Calculated properties

PBEsol + defect scattering theory gives Sn on Si's site in CoSi2 (Fm-3m) (remark: not checked against measurements) a residual resistivity increase per at.% of defects, dilute limit of 1.24 μΩ cm per at.%.
r2SCAN meta-GGA predicts that an In atom (bonded to 6 O; 3.88 Å from the defect) at interstitial H (charge -1; as a hydroxyl; nearest metals Zn at 2.6 Å, In at 2.6 Å, Zn at 3.0 Å, In at 3.0 Å and In at 3.2 Å) in a-InGaZnO (In:Ga:Zn = 5:1:3) (remark: not checked against measurements; a learned potential made the glass; it may ionize in a larger cell; metals trap two of the electrons, and in HSE06 such forms are almost never as stable as charge +1; includes a lasting rearrangement of the glass; without the cell's charged background, about 0.2 eV higher per unit of positive charge; with the core hole its sign may differ) has an initial-state indium 1s core-electron binding energy minus its mean value in the film without defects of 0.27 eV and a change in the atom's initial-state In 1s binding energy on introducing the defect of 0.24 eV.
DFT (PBEsol) gives tetragonal P42/nmc Hf0.5Zr0.5O2 with Lu substituting 6.25% of the cation sites and charge-compensating vacancies on 1.56% of the O sites (epitaxially strained to the (111) plane of the polar phase at 0% biaxial strain, in its own lowest-energy orientation, single Hf15Zr15Lu2O63 SQS) (remark: not checked against measurements) a pseudocubic short-axis length of 5.065 Å, a bpc (apc ≤ bpc ≤ cpc) of 5.075 Å and a longest edge of the pseudocubic cell of 5.166 Å.
ωB97M(2)//PBE0-D3(BJ) predicts that the gas-phase reaction BHBr2 → BBr2 + H (remark: not checked against measurements) has a bond-breaking enthalpy at 298 K of 435.6 kJ/mol.
transition-state theory on rev-vdW-DF2//r²SCAN+rVV10 predicts that the reaction O-H* + HfCl4 → O-HfCl3* + HCl on Mo native oxide, modeled as a-MoO3 with 4.1 OH/nm² (A = 1.46 nm², P = 10 Pa) (remark: not checked against measurements; one patch of a glass that a learned potential made) has an Arrhenius desorption energy E_des of the gaseous product, T = 250 °C of 0.42 eV and a log10 of the rate coefficient for desorption of the gaseous product in s⁻¹ at 250 °C of 11.5.
r²SCAN+rVV10 gives the reaction O-[C5H13O2Si]* + MoOCl4 → O-MoOCl3* + [C5H13O2Si]Cl at a full inhibitor layer of trimethoxy(propyl)silane (bound by Si(nPr)(OMe)3 + H* → SiC5H13O2* + CH4O; 2.8 per nm²) on non-crystalline SiO2 with 4.1 surface OH groups per square nanometer (lateral cell area: 1.45 nm²) (remark: one patch of a glass that a learned potential made; the slab has a lower form) a Bader net atomic charge of the reacting O at the saddle point of -1.42 e, a Bader net atomic charge of the reacting Si at the saddle point of 3.07 e, a Bader net atomic charge of the reacting Mo at the saddle point of 2.51 e and a Bader net atomic charge of the reacting Cl at the saddle point of -0.71 e.
r²SCAN+rVV10 predicts that a full inhibitor layer of (tert-butyl)(dimethylamino)dimethylsilane (bound by SiMe2(tBu)(NMe2) + H* → SiC6H15* + C2H7N) on amorphous HfO2 with 6.7 OH per nm² (1.19 nm² cell, 1.7 molecules per nm²) (remark: one patch of a glass that a learned potential made; this layer may not form) has a mean surface-adsorbate Si-O bond length of 1.65 Å, a mean fragment charge (Bader) for the largest adsorbed piece of a molecule of 0.83 e and a shift in the slab cell's dipole moment on inhibitor coverage, relative to the uninhibited surface (positive end towards vacuum counted as positive) of 0.00 e Å.
PBE0-D3(BJ)/SMD//B3LYP-D4 with no outer waters predicts that the aqueous conversion of [In(C3H6NO3)(H2O)4]²⁺ (octahedral, singlet, ligand bound by 1 amine N and 1 carboxyl O, protonated at alcohol O) to [In(C3H7NO3)(OH)(H2O)4]²⁺ (octahedral, singlet, ligand bound by 1 carboxyl O, protonated at alcohol O and amine N) (balanced by liquid water; ligand, in any protonation state: L-serinate) (remark: not checked against measurements) has a standard-state Gibbs free energy change (25 °C) of 13.4 kJ/mol.
r²SCAN+rVV10 gives initially bare NiAl(110), after adsorbing 4.3 Br per nm² (0.92 nm² cell) (remark: from a provisional projection) an ICOHP_avg,before of retained Al–Ni back bonds for surface Al that ends up bonded to 1 added Br of -1.42 eV and a bond-averaged ICOHP for intact back bonds from surface Al with 1 added Br to neighboring Ni, after modification of -1.32 eV.
r²SCAN ΔSCF on r²SCAN+rVV10 geometries predicts that a surface Si atom (bonded to 4 Ni and Si, and to Si of the adsorbate; 0.1 Å above the adsorbate-free surface's top heavy atom) beside reacted SiCl4 (split into Cl3Si (on Ni and Si) and Cl (on Si)) on bare NiSi (010) substrate (Pnma axes, b < a, c) (surface concentration Γ = 0.89 nm⁻²) (remark: its lab check passed, but had no case like this; the thin slab distorts; the surface is metastable, as it has a lower form; other products may be lower) has a Si 2p3/2 core-level binding energy (CLBE, Fermi-level reference, aligned to one measured peak) of 99.17 eV, a Si 2p3/2 chemical shift referenced to the substrate's own Si 2p3/2 line of -0.40 eV, a Si 2p3/2 XPS shift due to initial-state effects, measured from the substrate's own peak of -0.44 eV and a ΔBE_final(Si 2p3/2) vs. substrate peak of 0.04 eV.
r²SCAN+rVV10 predicts that wurtzite Al0.67Sc0.33N doped with 25% Ga on the cation sites (zero external stress, random alloy modelled by one Al20Sc16Ga12N48 SQS) has a clamped static relative permittivity perpendicular to the c axis of 9.88 and an εzz (static, z ∥ c) at constant strain of 12.98.
r2SCAN meta-GGA predicts that an In atom (neighbours O at 2.08, 2.18, 2.18 and 2.19 Å; H at 1.92 Å; nearest metal In at 3.09 Å; 1.92 Å from the defect) at an O vacancy holding one H (charge +1; as H on metal; the missing O was bonded to 3 In and 1 Ga; nearest metals In at 2.1 Å, In at 2.4 Å, In at 2.5 Å, Ga at 3.2 Å and Ga at 3.4 Å) in amorphous In-Ga oxide (In:Ga = 3:1) (remark: such values missed their lab check, which had only other elements; a learned potential made the glass; includes a lasting rearrangement of the glass) has an indium-115 quadrupolar coupling C_Q of -223 MHz and a η (EFG) of 0.71.